Calculated properties

Formula, Symmetry, System, Theory, Remark, Result
CsCl-type RuSi, Pm-3m, -, PBEsol, doubtful, density of states within about 0.2 eV of the Fermi level 0.126 states/eV per atom
VTaTiC2, R3m, -, LDA, -, density of states within about 0.2 eV of the Fermi level 0.425 states/eV per atom
CdGeN2, R3m, on the lattice of ZnGeN2, PBEsol, -, density of states within about 0.2 eV of the Fermi level 0.096 states/eV per atom
Cu2MgGe, Fm-3m, -, LDA (VWN), -, density of states within about 0.2 eV of the Fermi level 0.268 states/eV per atom; mean Fermi velocity 7.616 10⁵ m/s
LaAuGe, P63mc, at 1.5 GPa, r2SCAN, doubtful, density of states within about 0.2 eV of the Fermi level 0.178 states/eV per atom
NbC, Cmcm, on the lattice of NbB, RPBE, -, density of states within about 0.2 eV of the Fermi level 0.570 states/eV per atom; mean Fermi velocity 5.530 10⁵ m/s
hcp Sc, P63/mmc, -, r2SCAN, -, "density of states within about 0.2 eV of the Fermi level 1.921 states/eV per atom; mean Fermi velocity 2.358 10⁵ m/s; Drude plasma energy (mean over directions) 3.792 eV; Drude plasma energy (in the basal plane) 3.080 eV; Drude plasma energy (along c) 4.916 eV; resistivity times mean free path, ρλ (mean over directions) 9.100 10⁻¹⁶ Ω m²"
Pb2AgLa, P4/nmm, -, r2SCAN, -, density of states within about 0.2 eV of the Fermi level 0.498 states/eV per atom
C11b Ni2Ta, -, +2% uniaxial strain along [110], r2SCAN, -, "density of states within about 0.2 eV of the Fermi level 0.392 states/eV per atom; mean Fermi velocity 4.513 10⁵ m/s; Drude plasma energy (mean over directions) 4.283 eV; resistivity times mean free path, ρλ (mean over directions) 13.43 10⁻¹⁶ Ω m²"
TiTaC2, P4/mmm, -, PBEsol, -, density of states within about 0.2 eV of the Fermi level 0.294 states/eV per atom; mean Fermi velocity 6.840 10⁵ m/s; shear modulus (Hill average) 230.3 GPa; Young's modulus (Hill average) 553.5 GPa; elastic constant C11 601.8 GPa; elastic constant C12 208.9 GPa
rutile RhO2, -, -, PBE, -, density of states within about 0.2 eV of the Fermi level 0.653 states/eV per atom
blue gold (In2Au), -, "-3% biaxial strain in the (001) plane, other dimensions held", PBEsol, -, "density of states within about 0.2 eV of the Fermi level 0.314 states/eV per atom; mean Fermi velocity 11.92 10⁵ m/s; Drude plasma energy (mean over directions) 7.709 eV; Drude plasma energy (in the basal plane) 7.599 eV; Drude plasma energy (along c) 7.923 eV; resistivity times mean free path, ρλ (mean over directions) 10.79 10⁻¹⁶ Ω m²"
Ta3NbC4, I4/mmm, -, PBEsol, -, density of states within about 0.2 eV of the Fermi level 0.326 states/eV per atom; shear modulus (Hill average) 235.2 GPa; Young's modulus (Hill average) 573.2 GPa; elastic constant C11 789.3 GPa; elastic constant C12 106.9 GPa; elastic constant C13 121.1 GPa
WSiC2, P-4m2, -, optB88-vdW, -, density of states within about 0.2 eV of the Fermi level 0.474 states/eV per atom
NaSr, Pm-3m, -, r2SCAN, -, "density of states within about 0.2 eV of the Fermi level 0.756 states/eV per atom; mean Fermi velocity 6.681 10⁵ m/s; Drude plasma energy (mean over directions) 4.734 eV; resistivity times mean free path, ρλ (mean over directions) 16.14 10⁻¹⁶ Ω m²"
Pd3Sc, Pm-3m, on the lattice of TiPd3, LDA, -, density of states within about 0.2 eV of the Fermi level 0.668 states/eV per atom; mean Fermi velocity 3.789 10⁵ m/s